First-principles data

## OH-covered wurtzite ZnO(10-10) with 3.0 terminal OH nm⁻², 3.0 bridging OH nm⁻² and 3.0 H2O nm⁻², band of the O-H stretch of OH bonded to Zn (4 modes per cell), A_cell = 1.3 nm²
rev-vdW-DF2 results
mean bond length ⟨r⟩ of the stretching bonds: 0.972 Å

## Si(100)-2×1 surface saturated with H–Si–Si–NH2 dimers, all oriented the same way within a row, C atom (bonded to 3 H and Al; one of 2 alike) of intact adsorbed AlMe2Cl, at a coverage of 0.85/nm²
r2SCAN on r2SCAN+rVV10 geometries results
atoms-in-molecules (AIM) charge on C in the ground state: -0.70 e
Bader charge on C in the core-hole state, including the charge of the hole: -1.37 e
gain in QTAIM electron population of the adsorbate due to the core hole (exaggerates the charge transfer): 0.08
range of initial-state C 1s core-level shifts among like atoms (max − min): 0.08 eV